DFT results

Formula & Space group & System & Theory & Remark & Result & observed \\
\hline
B₆Fe₃Nd₄ & R3̄m, No. 166 & - & GGA-PBE & - & average volume per atom 14.7 Å³ per atom & - \\
Sc2GaN3 & P-3m1 & - & r²SCAN & - & frequency of the lowest Γ-point optical mode (negative values denote imaginary frequencies) 118.1 cm-1; mean high-frequency relative permittivity 8.506; directionally averaged long-wavelength refractive index 2.917 & - \\
barium aluminum tantalate & P4/mmm, No. 123 & - & GW (G0W0@PBE) & - & calculated band gap 2.50 eV & - \\
Mg8S7Se & P3m1 & - & GGA-PBEsol & - & hole effective mass (harmonic mean over directions) 0.709 mₑ & - \\
L12 Fe3Pt & Pm-3m & - & WC & - & magnetic moment per atom 2.15 μB per atom & saturation moment per atom 2.24 μB (Cu3Au type, 0 K, ordered state) \\
MgMnF4 & Cmmm & - & LDA (VWN) & - & magnetic moment per atom 0.83 μB per atom & - \\
Ba₂O₉SrTi₃ & Cm, No. 8 & under biaxial strain of +0.5% in the (001) plane & r²SCAN & - & d_max from Sr to its first coordination shell 2.955 Å & - \\
TiNbRu4NiAl3 & Amm2 & - & GGA-PBE & - & average volume per atom 14.2 Å³ per atom & - \\
calcium cyanamide & R3̄m, No. 166 & -1.2% uniaxial strain parallel to [112̄0] & PET-OMat-S (machine-learned potential) & - & energy relative to the unstrained structure 0.519 meV per atom; uniaxial stress σ (positive in tension) -0.936 GPa & - \\
Bi2RuFeO6 & Pmm2 & -0.5% biaxial strain in the (100) plane & rev-vdW-DF2 & doubtful & lattice parameter along the a axis 3.823 Å; cell parameter along the b axis 7.542 Å; unit-cell parameter c 4.608 Å; ρ_calc 8.386 g cm⁻³; ⟨d_NN⟩ 1.999 Å; shortest center-to-vertex distance in the O coordination polyhedron 1.841 Å & - \\
SnSi3C4 & P-43m & +1.6% uniaxial strain along [111] & r²SCAN & - & conduction-band effective mass 0.49 mₑ & - \\
S₂Se₂SnZn₃ & - & atomically thin sheet & HSE & - & calculated E_g (direct) 1.994 eV & - \\
Cu₂ScTi & P4/mmm, No. 123 & under biaxial strain of -1.2% in the (001) plane & MACE-MPA-0 (machine-learned potential) & - & energy relative to the unstrained structure 1.825 meV per atom; average in-plane stress (tensile positive) -1.486 GPa & - \\
AlGaPSb & Pmm2, No. 25 & - & GGA-PBE & - & frequency of the lowest Γ-point optical mode (negative values denote imaginary frequencies) 75.90 cm-1 & - \\
AuCrO₂ & R3̄m, No. 166 & lattice parameters set to AgCrO₂ values & GGA-PBEsol & - & magnetic moment per atom 0.75 μB per atom & - \\
Hf₂O₈TiZr & Pm, No. 6 & - & GGA-PBEsol & - & calculated E_g (direct) 3.051 eV & - \\
CO₈SiSn₂ & C2, No. 5 & under biaxial strain of +2% in the (100) plane & GGA-PBE & - & conduction-band effective mass 0.58 mₑ & - \\
O₈SeSi₃ & C2, No. 5 & - & GGA-PBEsol & doubtful & hole effective mass (harmonic mean over directions) 2.946 mₑ & - \\
InGaSe2 & P4/mmm & - & PET-MAD-S 1.6 (machine-learned potential) & - & Voigt–Reuss–Hill shear modulus 23.32 GPa; isotropic Young's modulus in the Voigt–Reuss–Hill (VRH) scheme 61.17 GPa; second-order elastic constant C11 85.53 GPa; second-order elastic constant C12 41.10 GPa; second-order elastic constant C13 35.65 GPa; second-order elastic constant C33 90.84 GPa & - \\
Mn3FePd3Ni & Imm2 & -1.5% uniaxial strain along [100] & AM05 & not the ground state & electronic density of states near the Fermi level (within about 0.2 eV) 0.836 states/eV per atom; degree of spin polarisation around E_F -59.29 %; largest single-site spin moment (m_max) 3.634 μ_B & - \\
Ge2BiSbTe5 & R3m & at 6 GPa & rev-vdW-DF2 & - & volume change -11.97 % & - \\
Al₇MoNi₃W & P312, No. 149 & - & GGA-PBE & - & average volume per atom 14.1 Å³ per atom & - \\
Al₃O₆Ti & R3, No. 146 & - & vdW-DF-cx & - & heat of formation -3.08 eV atom⁻¹ & - \\
BaHf₂O₆Sr & P4/mmm, No. 123 & [110], [001] shear strain component = +1.2% & GGA-PBEsol & doubtful & hole effective mass (harmonic mean over directions) 1.215 mₑ & - \\
BiI₄Li & Imma, No. 74 & under biaxial strain of -0.5% in the (001) plane & r²SCAN & - & average volume per atom 39.0 Å³ per atom & - \\
ZrPtS4 & P2/m & - & MACE-MPA-0+D3(BJ) (machine-learned potential) & without LO-TO splitting & maximum zone-center phonon frequency (no LO-TO splitting) 328 cm-1 & - \\
CsHf₂O₆Y & P4/mmm, No. 123 & - & GGA-PBE & - & average volume per atom 14.1 Å³ per atom & - \\
CuLi₃O₃ & P4₂/mnm, No. 136 & under biaxial strain of -3% in the (001) plane & PET-OMat-S+D3(BJ) (machine-learned potential) & - & average volume per atom 9.1 Å³ per atom & - \\
hafnium silicate & F4̄3m, No. 216 & under biaxial strain of -0.75% in the (001) plane & GW (G0W0@PBE) & - & calculated E_g (direct) 6.930 eV & - \\
Ba₂O₆PbSn & P4/mmm, No. 123 & (100) biaxial strain, ε_∥ = -3%, ε_⊥ = 0 & GGA-PBE & doubtful & electronic density of states near the Fermi level (within about 0.2 eV) 0.010 states/eV per atom & - \\
zinc silicon nitride & P3m1, No. 156 & +1.6% uniaxial strain parallel to [11̄00] & GGA-PBEsol & - & calculated E_g (direct) 0.617 eV & - \\
CuOSeV & Pmm2, No. 25 & - & PET-OMat-S (machine-learned potential) & doubtful: it relaxed to a cell whose proportions differ from the given one's by over 8% & B_0 88 GPa & - \\